Computed values

crystal & symmetry & system & functional & remark & result & measured \\
\hline
La11Ni4Zn9 & Cmmm & - & r2SCAN+rVV10 & the magnetic order is undecided & magnetic moment 0.0 Bohr magnetons per atom & - \\
monoclinic In$_{2}$Te$_{2}$Se & Cc & - & evGW0 from r2SCAN & - & lowest direct quasiparticle bandgap at the evGW₀ level 2.01 eV & - \\
Ta3Ru4Cu & Im-3m & - & r2SCAN & - & bulk modulus B 266 GPa & - \\
orthorhombic MgCrO$_{4}$ (magnesium chromate(VI)) & Cmcm & - & HSE06+D3 & - & calculated energy gap 4.0 eV & - \\
antiperovskite GaFe$_{3}$C & - & - & OFR2 & - & magnetic moment 0.0 Bohr magnetons per atom & - \\
trirutile zinc antimonate & - & - & HSE06 & - & κ$_{ph}$(300 K) along a from HSE06 Boltzmann transport calculations 19.68 W m-1 K-1; phononic thermal conductivity κ$_{ph}$ parallel to the crystallographic b axis at 300 K from the BTE at the HSE06 level 19.68 W m-1 K-1; HSE06 κ$_{ph}$(300 K) along the crystallographic c axis from the Peierls–Boltzmann equation 19.98 W m-1 K-1; HSE06 BTE mean free path Λ$_{50}$ at 50% thermal conductivity accumulation at 300 K 69.2 nm; isotopically pure mean κ$_{L}$ at 300 K (HSE06, BTE) 20.31 W m-1 K-1; proportion of heat-carrying phonon scattering due to 4-phonon interactions at 300 K (Peierls-Boltzmann equation, HSE06 hybrid functional) 5.9 % & - \\
tetragonal Mn$_{6}$ScCa$_{2}$Si$_{6}$ & I4/mmm & - & r2SCAN & - & maximum local moment m$_{max}$ 3.40 μ_B; J$_{s}$ 0.00 T; magnitude of the spin polarization at the Fermi level 0.00 %; energy by which FM order is favored over the best competing order -90 meV per magnetic atom & - \\
ZnAs2 & P21/c & - & AMSET without the carriers' screening of phonons (r2SCAN's bands fitted to HSE06's, with spin-orbit coupling) & - & n-type carrier mobility at 600 K computed with AMSET 334 cm²/(V s); thermoelectric power from AMSET for 10¹⁹ electrons/cm³ at 600 K -223 μV/K; AMSET electron mobility along the second-best axis at 600 K 236 cm²/(V s); 1/τ$_{POP}$ (electrons, pure crystal, 600 K) 20.1 per ps; Fröhlich scattering fraction for electrons in the impurity-free crystal at 600 K 90 %; electrical conductivity σ calculated with AMSET for 10¹⁹ cm⁻³ electron doping at 600 K 283 S/cm & - \\
cubic MgCa$_{3}$Se$_{4}$ & Pm$\bar{3}$m & - & r2SCAN+rVV10 & - & ΔE$_{f}$ -2.1 eV atom⁻¹ & - \\
orthorhombic SbAsSe$_{3}$ & Pnma & - & HSE06+D3 & - & average volume per atom 25 Å^3/atom & - \\
orthorhombic Mg$_{2}$AgF$_{5}$ & Cmcm & - & r2SCAN & - & bulk modulus B 55 GPa & - \\
Ho2Sc3Se6 & C2/m & - & r2SCAN & - & Drude plasma frequency calculated with r2SCAN 4.00 eV; electrical resistivity of a square nanowire 8 nm wide at 300 K (r2SCAN) 53.9 μΩ cm; Ziman resistivity ρ$_{e}$-ph at T = 77 K (r²SCAN) 5.50 μΩ cm; Drude momentum relaxation time at T = 300 K calculated with r²SCAN 8.9 fs; phonon-limited (1/ρ)(dρ/dT) at T = 300 K from r2SCAN 0.360 % per K; resistivity anisotropy ρ$_{max}$/ρ$_{min}$ (r2SCAN) 1.38 & - \\
rhombohedral MgSeO$_{3}$ (magnesium selenite) & R$\bar{3}$ & - & r2SCAN & - & BTE-calculated LTC along the a axis at 300 K using r2SCAN 2.46 W m-1 K-1; κ$_{lat}$,b (300 K, BTE, r2SCAN) 2.46 W m-1 K-1; κ$_{L}$ along c at 300 K (r2SCAN-BTE) 3.18 W m-1 K-1; MFP below which phonons contribute 50% of κ$_{lat}$ at 300 K (r²SCAN, BTE) 32.2 nm; isotopically pure average lattice thermal conductivity at 300 K (r2SCAN, BTE) 2.71 W m-1 K-1; relative weight of four-phonon processes in the scattering of heat-conducting phonons at 300 K (r2SCAN Boltzmann transport) 6.1 % & - \\
rhombohedral Th$_{5}$C & R$\bar{3}$m & - & r2SCAN & - & intrinsic resistivity at 300 K 39 μΩ cm & - \\
naquite (iron monosilicide) & - & temperature: 300 & PBEsol & - & maximum directional κ$_{lat}$ at T = 300 K from the phonon BTE with PBEsol force constants 23.44 W m-1 K-1; directionally averaged isotopically pure lattice thermal conductivity κ$_{lat}$ at 300 K from the Boltzmann transport equation with the PBEsol functional 23.99 W m-1 K-1; proportion of heat-carrying phonon scattering caused by 4-phonon interactions at 300 K (Peierls-Boltzmann equation, DFT-PBEsol) 3.4 %; Λ$_{50}$ (PBEsol phonon BTE, 300 K) 36.7 nm; κ$_{L}$ along a at 300 K (PBEsol, phonon BTE) 23.44 W m-1 K-1; κ$_{ph}$,b (300 K, PBEsol BTE) 23.44 W m-1 K-1 & thermal conductivity = 10.1 W/(m K) (293 K) \\
(001)-oriented tetragonal ordered Mg$_{0.25}$Zn$_{0.75}$Se surface & I$\bar{4}$2m & - & r2SCAN & - & surface energy 0.6 J/m² & - \\